{"compound": "Zn5TeS2Se2", "space_group": "P1, #1", "method": "PBEsol", "formation energy per atom [eV/atom]": -0.7}
{"compound": "TaNbMoP3", "space_group": "Amm2, #38", "system": "point defect Ta_Mo⁰, 30-atom cell, from the pure elements", "method": "r2SCAN", "formation energy E_f [eV]": -0.5}